[r²SCAN+rVV10 shifted to the HSE06 gap] RaPb2O2Te (space group P2_1/m, monoclinic): RI (long-wavelength limit) = 2.62, high-frequency dielectric constant ε_∞ = 6.84, 589 nm refractive index = 2.96, long-wavelength birefringence = 0.212, birefringence at 589 nm = 0.418, energy at which direct absorption first reaches 1 per micrometre = 2.43 eV
[r²SCAN shifted to the HSE06 gap with spin–orbit coupling] W3MoTe2Se6 (space group P3m1): RI (long-wavelength limit) = 3.66, high-frequency dielectric constant ε_∞ = 13.4, 589 nm refractive index = 4.28, long-wavelength birefringence = 0.763, birefringence at 589 nm = 1.141, energy at which direct absorption first reaches 1 per micrometre = 1.27 eV
[r²SCAN+rVV10 shifted to the HSE06 gap] CmTlPo2 (space group R-3m, rhombohedral): RI (long-wavelength limit) = 3.34, high-frequency dielectric constant ε_∞ = 11.2, 589 nm refractive index = 4.16, long-wavelength birefringence = 0.050, birefringence at 589 nm = 0.529, energy at which direct absorption first reaches 1 per micrometre = 1.61 eV
[r²SCAN+U shifted to the HSE06 gap] Sr6MgW4O18 (space group P1, triclinic): RI (long-wavelength limit) = 2.06, high-frequency dielectric constant ε_∞ = 4.23, 589 nm refractive index = 2.21, long-wavelength birefringence = 0.145, birefringence at 589 nm = 0.313, energy at which direct absorption first reaches 1 per micrometre = 2.06 eV
[r²SCAN shifted to the HSE06 gap with spin–orbit coupling] AgBi2S3Cl (space group P2_1/m, monoclinic): RI (long-wavelength limit) = 3.35, high-frequency dielectric constant ε_∞ = 11.3, 589 nm refractive index = 4.33, long-wavelength birefringence = 0.462, birefringence at 589 nm = 0.948, energy at which direct absorption first reaches 1 per micrometre = 1.43 eV
[r²SCAN+rVV10 shifted to the HSE06 gap] Cs2PbI4 (space group C2/m, monoclinic): RI (long-wavelength limit) = 2.07, high-frequency dielectric constant ε_∞ = 4.27, 589 nm refractive index = 2.18, long-wavelength birefringence = 0.063, birefringence at 589 nm = 0.081, Abbe's number = 13
[r²SCAN shifted to the HSE06 gap] LiAcSbH (space group P3m1, trigonal): RI (long-wavelength limit) = 3.11, high-frequency dielectric constant ε_∞ = 9.70, 589 nm refractive index = 3.73, long-wavelength birefringence = 0.108, birefringence at 589 nm = 0.167, energy at which direct absorption first reaches 1 per micrometre = 2.52 eV
[r²SCAN shifted to the HSE06 gap] KBaOF (space group R3m): RI (long-wavelength limit) = 1.67, high-frequency dielectric constant ε_∞ = 2.78, 589 nm refractive index = 1.69, long-wavelength birefringence = 0.056, birefringence at 589 nm = 0.062, Abbe's number = 39
[r²SCAN+U shifted to the HSE06 gap] Cu2MnAsO6 (space group P1, triclinic): RI (long-wavelength limit) = 3.12, high-frequency dielectric constant ε_∞ = 9.74, 589 nm refractive index = 2.65, long-wavelength birefringence = 0.714, birefringence at 589 nm = 0.810, energy at which direct absorption first reaches 1 per micrometre = 1.21 eV
[r²SCAN shifted to the HSE06 gap] KPuO2(NO3)3 (space group C2/c, monoclinic): RI (long-wavelength limit) = 1.70, high-frequency dielectric constant ε_∞ = 2.88, 589 nm refractive index = 1.73, long-wavelength birefringence = 0.133, birefringence at 589 nm = 0.152, Abbe's number = 31
[r²SCAN+rVV10 shifted to the HSE06 gap] SrGa2Br4 (space group C2/m, monoclinic): RI (long-wavelength limit) = 2.21, high-frequency dielectric constant ε_∞ = 4.87, 589 nm refractive index = 2.37, long-wavelength birefringence = 0.248, birefringence at 589 nm = 0.396, Abbe's number = 8.5
[r²SCAN+U shifted to the HSE06 gap] K3Sr2MoO6 (space group C2/m): RI (long-wavelength limit) = 1.94, high-frequency dielectric constant ε_∞ = 3.76, 589 nm refractive index = 2.07, long-wavelength birefringence = 0.088, birefringence at 589 nm = 0.214, energy at which direct absorption first reaches 1 per micrometre = 2.02 eV
[r²SCAN shifted to the HSE06 gap] ReP2O7 (space group P2_1, monoclinic): RI (long-wavelength limit) = 1.73, high-frequency dielectric constant ε_∞ = 3.00, 589 nm refractive index = 1.76, long-wavelength birefringence = 0.046, birefringence at 589 nm = 0.053, Abbe's number = 30
[r²SCAN shifted to the HSE06 gap] Na4MgGe2S6 (space group C2, monoclinic): RI (long-wavelength limit) = 2.13, high-frequency dielectric constant ε_∞ = 4.55, 589 nm refractive index = 2.22, long-wavelength birefringence = 0.089, birefringence at 589 nm = 0.089, Abbe's number = 18
[r²SCAN+rVV10 shifted to the HSE06 gap] zinc-blende manganese monotelluride: RI (long-wavelength limit) = 2.52, high-frequency dielectric constant ε_∞ = 6.36, 589 nm refractive index = 2.74, Abbe's number = 8.2, energy at which direct absorption first reaches 1 per micrometre = 3.11 eV, calculated E_onset − E_g = 0.32 eV; vs measured: MnTe (P63/mmc): refractive index = 3.26 (at 589 nm); MnTe (hexagonal, P63/mmc): electronic permittivity = 11.5 (single crystal, 300 K, unpolarised light, Kramers-Kronig of IR reflectance)
[r²SCAN+rVV10 shifted to the HSE06 gap] KRe2O4F7 (space group P2/c): RI (long-wavelength limit) = 1.80, high-frequency dielectric constant ε_∞ = 3.24, 589 nm refractive index = 1.84, long-wavelength birefringence = 0.100, birefringence at 589 nm = 0.111, Abbe's number = 31
[r²SCAN shifted to the HSE06 gap] Ba3Cu3Sc4O12 (space group I4/mcm): RI (long-wavelength limit) = 2.03, high-frequency dielectric constant ε_∞ = 4.13, 589 nm refractive index = 2.09, long-wavelength birefringence = 0.007, birefringence at 589 nm = 0.004, Abbe's number = 24
[r²SCAN+rVV10 shifted to the HSE06 gap] CeSCl (space group Pbca, orthorhombic): RI (long-wavelength limit) = 2.06, high-frequency dielectric constant ε_∞ = 4.23, 589 nm refractive index = 2.12, long-wavelength birefringence = 0.106, birefringence at 589 nm = 0.130, Abbe's number = 20
[r²SCAN+rVV10 shifted to the HSE06 gap] TlCeTe2 (space group R-3m): RI (long-wavelength limit) = 2.90, high-frequency dielectric constant ε_∞ = 8.38, 589 nm refractive index = 3.31, long-wavelength birefringence = 0.007, birefringence at 589 nm = 0.059, energy at which direct absorption first reaches 1 per micrometre = 1.85 eV
[r²SCAN+rVV10 shifted to the HSE06 gap] GaGeSe3 (space group P-31m, trigonal): RI (long-wavelength limit) = 3.07, high-frequency dielectric constant ε_∞ = 9.40, 589 nm refractive index = 3.65, long-wavelength birefringence = 0.521, birefringence at 589 nm = 0.770, energy at which direct absorption first reaches 1 per micrometre = 1.88 eV
[r²SCAN+rVV10 shifted to the HSE06 gap] C16H16N2O10Zn (space group P1): RI (long-wavelength limit) = 1.72, high-frequency dielectric constant ε_∞ = 2.95, 589 nm refractive index = 1.75, long-wavelength birefringence = 0.275, birefringence at 589 nm = 0.305, Abbe's number = 27
[r²SCAN+rVV10 shifted to the HSE06 gap] C20H32MnN6O12 (space group P-1, triclinic): RI (long-wavelength limit) = 1.62, high-frequency dielectric constant ε_∞ = 2.61, 589 nm refractive index = 1.64, long-wavelength birefringence = 0.276, birefringence at 589 nm = 0.300, Abbe's number = 41
[r²SCAN shifted to the HSE06 gap] Lu(CO3)(OH) (space group P2_12_12_1, orthorhombic): RI (long-wavelength limit) = 1.75, high-frequency dielectric constant ε_∞ = 3.06, 589 nm refractive index = 1.77, long-wavelength birefringence = 0.059, birefringence at 589 nm = 0.062, Abbe's number = 66
[r²SCAN+rVV10 shifted to the HSE06 gap] C7H11NO4S (space group P-1, triclinic): RI (long-wavelength limit) = 1.71, high-frequency dielectric constant ε_∞ = 2.92, 589 nm refractive index = 1.74, long-wavelength birefringence = 0.236, birefringence at 589 nm = 0.270, Abbe's number = 30
[r²SCAN+rVV10 shifted to the HSE06 gap] Tl3PmAc2Se6 (space group C2/m, monoclinic): RI (long-wavelength limit) = 2.65, high-frequency dielectric constant ε_∞ = 7.01, 589 nm refractive index = 2.90, long-wavelength birefringence = 0.012, birefringence at 589 nm = 0.022, energy at which direct absorption first reaches 1 per micrometre = 2.82 eV
[r²SCAN shifted to the HSE06 gap] BeMnGa4Se8 (space group P-4, tetragonal): RI (long-wavelength limit) = 2.54, high-frequency dielectric constant ε_∞ = 6.47, 589 nm refractive index = 2.73, long-wavelength birefringence = 0.001, birefringence at 589 nm = 0.003, energy at which direct absorption first reaches 1 per micrometre = 2.73 eV
[r²SCAN shifted to the HSE06 gap] BaAgScS3 (space group P2_1/m, monoclinic): RI (long-wavelength limit) = 2.49, high-frequency dielectric constant ε_∞ = 6.19, 589 nm refractive index = 2.70, long-wavelength birefringence = 0.077, birefringence at 589 nm = 0.126, energy at which direct absorption first reaches 1 per micrometre = 2.49 eV
[r²SCAN shifted to the HSE06 gap] Cd2OTe (space group I-42d, tetragonal): RI (long-wavelength limit) = 2.86, high-frequency dielectric constant ε_∞ = 8.16, 589 nm refractive index = 2.89, long-wavelength birefringence = 0.199, birefringence at 589 nm = 0.289, energy at which direct absorption first reaches 1 per micrometre = 0.64 eV
[r²SCAN shifted to the HSE06 gap] CuPdF5 (space group Immm, orthorhombic): RI (long-wavelength limit) = 3.08, high-frequency dielectric constant ε_∞ = 9.46, long-wavelength birefringence = 2.479, birefringence at 589 nm = 0.999, energy at which direct absorption first reaches 1 per micrometre = 1.75 eV, calculated E_onset − E_g = 0.34 eV
[r²SCAN+U shifted to the HSE06 gap] CrZrVO6 (space group P42nm): RI (long-wavelength limit) = 2.60, high-frequency dielectric constant ε_∞ = 6.76, 589 nm refractive index = 3.00, long-wavelength birefringence = 0.143, birefringence at 589 nm = 0.129, energy at which direct absorption first reaches 1 per micrometre = 2.26 eV
[r²SCAN+U shifted to the HSE06 gap] KMnP3O9 (space group R3): RI (long-wavelength limit) = 1.51, high-frequency dielectric constant ε_∞ = 2.29, 589 nm refractive index = 1.53, long-wavelength birefringence = 0.018, birefringence at 589 nm = 0.019, Abbe's number = 72
[r²SCAN shifted to the HSE06 gap] SrCuScSe2S (space group Cmcm, orthorhombic): RI (long-wavelength limit) = 2.66, high-frequency dielectric constant ε_∞ = 7.05, 589 nm refractive index = 2.97, long-wavelength birefringence = 0.112, birefringence at 589 nm = 0.204, energy at which direct absorption first reaches 1 per micrometre = 2.09 eV